{"formula": "bare cobalt(0001)", "case": "reaction Hf(MeCp)2Me2 → Hf(MeCp)2Me* + Me* (Hf(MeCp)2Me2 = dimethylbis(methylcyclopentadienyl)hafnium), supercell area of 1.47 nm²", "xc": "RPBE//r2SCAN+rVV10", "remark": "not checked against measurements", "reaction energy (from the separated reactants to the adsorbed products, with the surface annealed) [eV]": 1.16}
{"formula": "bare copper(111)", "case": "reaction Ru(acac)2(CO)2 → C12H13O6Ru* + H* (by C-H scission; Ru(acac)2(CO)2 = bis(acetylacetonato)dicarbonylruthenium), supercell area of 1.48 nm²", "xc": "optB88-vdW//r2SCAN+rVV10", "remark": "not checked against measurements", "reaction energy (from the separated reactants to the adsorbed products, with the surface annealed) [eV]": -0.47}
{"formula": "hydroxylated monoclinic HfO2(-111), with 2.3 terminal OH and 2.3 bridging OH per nm²", "case": "reaction [C4H9S]* + MoO2Cl2 → Cl* + [C4H9S]MoO2Cl* at a full inhibitor layer of butanethiol (bound by BuSH + OH* → C4H9S* + H2O; 3.8 per nm²), less one molecule per cell,, 1.31 nm² cell", "xc": "optB88-vdW//r2SCAN+rVV10", "remark": "not checked against measurements; in the adsorbed product the ligand only bridges to the surface", "reaction energy (from the separated reactants to the adsorbed products) [eV]": -1.71}
{"formula": "hydroxylated monoclinic ZrO2(-111), with 4.5 bridging OH per nm², carrying the product of O-H* + MoCp2H2 → O-MoH2(C5H5)* + CpH", "case": "reaction MoH2(C5H5)* + H2 → MoH3(C5H5)* + H* (with that H on an atom that held the fragment), supercell area of 1.33 nm²", "xc": "r2SCAN+rVV10", "remark": "not checked against measurements", "reaction energy (from the separated reactants to the adsorbed products) [eV]": -0.66}
{"formula": "Si0.5Ge0.5(100)-2×1 surface with one chlorine atom bonded to each end of every dimer", "case": "reaction Cl* + Si3H8 → H* + SiH(SiH3)2Cl, supercell area of 1.22 nm²", "xc": "rev-vdW-DF2//r2SCAN+rVV10", "remark": "not checked against measurements; one random arrangement of the alloy", "reaction energy (from the separated reactants to the adsorbed products) [eV]": -0.55, "reaction energy (from the separated reactants to the separated products) [eV]": -0.17, "desorption energy of the gaseous product [eV]": 0.38}
{"formula": "Si(100)-(2×1), with one H on each dimer atom", "case": "reaction Si-H* + Ru(acac)2(CO)2 → Si-Ru(acac)(CO)2* + Hacac (Ru(acac)2(CO)2 = bis(acetylacetonato)dicarbonylruthenium), 2.36 nm² cell", "xc": "rev-vdW-DF2//r2SCAN+rVV10", "remark": "not checked against measurements", "reaction energy (from the separated reactants to the adsorbed products) [eV]": -0.60, "reaction energy (from the separated reactants to the separated products) [eV]": -0.58, "desorption energy of the gaseous product [eV]": 0.02}
{"formula": "amorphous SiO2 with 4.1 OH/nm²", "case": "reaction O-H* + SiH2I2 → O-SiH2I* + HI at a full inhibitor layer of (dimethylamino)trimethylsilane (bound by SiMe3(NMe2) + H* → SiC3H9* + C2H7N; 2.8 per nm²), less one molecule per cell,, supercell area of 1.45 nm²", "xc": "r2SCAN+rVV10", "remark": "not checked against measurements; one patch of a glass that a learned potential made; the slab has a lower form", "reaction energy (from the separated reactants to the adsorbed products) [eV]": -0.39, "reaction energy (from the separated reactants to the separated products) [eV]": -0.22}
{"formula": "hydroxylated rutile SnO2(110), with 4.7 terminal OH and 4.7 bridging OH per nm²", "case": "reaction O-[C3H9Si]* + Hf(NMe2)4 → O-Hf(NMe2)3* + [C3H9Si]NMe2 (Hf(NMe2)4 = tetrakis(dimethylamido)hafnium) at a full inhibitor layer of (dimethylamino)trimethylsilane (bound by SiMe3(NMe2) + H* → SiC3H9* + C2H7N; 2.3 per nm²), less one molecule per cell,, 1.29 nm² cell", "xc": "r2SCAN+rVV10", "remark": "not checked against measurements; other bonds change too; sensitive to the slab's thickness", "reaction energy (from the separated reactants to the adsorbed products) [eV]": -1.31, "reaction energy (from the separated reactants to the separated products) [eV]": -1.00}
{"formula": "bare tungsten(110)", "case": "reaction [C6H5N]H* + SiH2(NEt2)2 → [C6H5N]SiH2(NEt2)* + HNEt2 (SiH2(NEt2)2 = bis(diethylamino)silane) at a full inhibitor layer of aniline (bound by aniline → C6H6N* + ½ H2; 2.7 per nm²), supercell area of 1.48 nm²", "xc": "r2SCAN+rVV10", "remark": "not checked against measurements", "reaction energy (from the separated reactants to the adsorbed products) [eV]": -0.15}
{"formula": "amorphous Si3N4 with surface densities of 4.3 NH2 and 4.3 NH per nm²", "case": "reaction N-H* + Y(MeCp)3 → N-Y(MeCp)2* + MeCpH (Y(MeCp)3 = tris(methylcyclopentadienyl)yttrium), supercell area of 1.16 nm²", "xc": "optB88-vdW//r2SCAN+rVV10", "remark": "not checked against measurements; its edge-sharing tetrahedra may be unusually reactive; one patch of a glass that a learned potential made; the reference surface relaxed to a lower form; the slab has a lower form", "reaction energy (from the separated reactants to the adsorbed products) [eV]": -1.15, "reaction energy (from the separated reactants to the separated products) [eV]": -0.18, "reaction energy (from the separated reactants to the separated products, with the surface annealed) [eV]": -0.30, "desorption energy of the gaseous product [eV]": 0.97}
{"formula": "OH-terminated a-MoO3 (4.1 OH/nm²) as a model for molybdenum native oxide", "case": "reaction [C2H5O]* + MoO2Cl2 → Cl* + [C2H5O]MoO2Cl at a full inhibitor layer of ethanol (bound by EtOH + OH* → C2H5O* + H2O; 3.4 per nm²), less one molecule per cell,, supercell area of 1.46 nm²", "xc": "ωB97M-V//r2SCAN+rVV10", "remark": "not checked against measurements; one patch of a glass that a learned potential made", "reaction energy (from the separated reactants to the separated products) [eV]": 0.23}
{"formula": "clean β-Mo2N-type tetragonal W2N(001)", "case": "reaction MoCl5 → MoCl4* + Cl*, supercell area of 1.46 nm²", "xc": "rev-vdW-DF2//r2SCAN+rVV10", "remark": "not checked against measurements; its electronic state is in doubt; the slab has a lower form", "reaction energy (from the separated reactants to the adsorbed products, with the surface annealed) [eV]": -6.97}
{"formula": "bare TiN(100) surface", "case": "reaction [C6H5N]H* + TiBr4 → [C6H5N]TiBr3* + HBr at a full inhibitor layer of aniline (bound by aniline → C6H6N* + ½ H2; 4.5 per nm²), less one molecule per cell,, supercell area of 1.78 nm²", "xc": "optB88-vdW//r2SCAN+rVV10", "remark": "not checked against measurements", "reaction energy (from the separated reactants to the separated products) [eV]": -0.71}
{"formula": "bare Mo(110)", "case": "reaction MoOF4 → MoOF3* + F* at a full inhibitor layer of acetic acid (bound by AcOH → C2H3O* + O* + ½ H2; 3.9 per nm²), 1.54 nm² cell", "xc": "optB88-vdW//r2SCAN+rVV10", "remark": "not checked against measurements", "reaction energy (from the separated reactants to the adsorbed products) [eV]": -1.43}
{"formula": "bare cubic TaN(100), distorted", "case": "reaction [C2H3O2]* + Ta(NMe2)5 → NMe2* + [C2H3O2]Ta(NMe2)4* (Ta(NMe2)5 = pentakis(dimethylamido)tantalum) at a full inhibitor layer of acetic acid (bound by AcOH → C2H3O2* + ½ H2; 5.2 per nm²), less one molecule per cell,, supercell area of 1.54 nm²", "xc": "optB88-vdW//r2SCAN+rVV10", "remark": "not checked against measurements; its electronic state is in doubt; other bonds change too; the ideal slab's distortion is peculiar to this cell", "reaction energy (from the separated reactants to the adsorbed products) [eV]": -0.31}
{"formula": "bare C54-TiSi2(001)", "case": "reaction Ru(EtCp)(dmpd) → C14H19Ru* + H* (by C-H scission; Ru(EtCp)(dmpd) = (2,4-dimethylpentadienyl)(ethylcyclopentadienyl)ruthenium), 1.57 nm² cell", "xc": "optB88-vdW//r2SCAN+rVV10", "remark": "not checked against measurements; other bonds change too; the slab has a lower form", "reaction energy (from the separated reactants to the adsorbed products, with the surface annealed) [eV]": -3.49}
{"formula": "Ru(0001) surface covered by disordered RuO2 with 3.8 OH/nm² (Ru native-oxide model)", "case": "reaction [C2H3O2]* + Ru(EtCp)2 → EtCp* + [C2H3O2]Ru(EtCp)* (Ru(EtCp)2 = bis(ethylcyclopentadienyl)ruthenium) at a full inhibitor layer of acetic acid (bound by AcOH + OH* → C2H3O2* + H2O; 3.8 per nm²), less one molecule per cell,, supercell area of 1.57 nm²", "xc": "optB88-vdW//r2SCAN+rVV10", "remark": "not checked against measurements; a product has no bond to the surface, and might desorb; its electronic state is in doubt; one patch of a glass that a learned potential made; the reference layer relaxed to a lower form", "reaction energy (from the separated reactants to the adsorbed products) [eV]": 1.21}
{"formula": "bare ruthenium(0001)", "case": "reaction Ru(tmm)(CO)3 → Ru(tmm)(CO)2* + CO* (Ru(tmm)(CO)3 = tricarbonyl(trimethylenemethane)ruthenium) at a full inhibitor layer of CF3C2H4SH (bound by CF3C2H4SH → C3H4SF3* + ½ H2; 5.7 per nm²), less one molecule per cell,, supercell area of 1.57 nm²", "xc": "rev-vdW-DF2//r2SCAN+rVV10", "remark": "not checked against measurements; the inhibitors move aside, over an unknown barrier; the reference layer relaxed to a lower form", "reaction energy (from the separated reactants to the adsorbed products) [eV]": -0.43}
{"formula": "hydroxylated hexagonal La2O3(0001) slab with a surface OH concentration of 10.0 nm⁻²", "case": "reaction O-H* + HfCl4 → O-HfCl3* + HCl at a full inhibitor layer of aniline (bound by aniline + OH* → C6H6N* + H2O; 3.3 per nm²), supercell area of 1.20 nm²", "xc": "rev-vdW-DF2//r2SCAN+rVV10", "remark": "not checked against measurements; the slab has a lower form; the surface has many forms, and lower ones may exist", "reaction energy (from the separated reactants to the separated products) [eV]": 0.92}
{"formula": "Cu2O(100) slab with 5.6 bridge-bonded OH per nm² (native Cu oxide model)", "case": "reaction O-H* + MoO2(acac)2 → O-MoO2(acac)* + Hacac (MoO2(acac)2 = bis(acetylacetonato)dioxomolybdenum), supercell area of 1.43 nm²", "xc": "r2SCAN+rVV10", "remark": "not checked against measurements", "reaction energy (from the separated reactants to the separated products) [eV]": -0.83}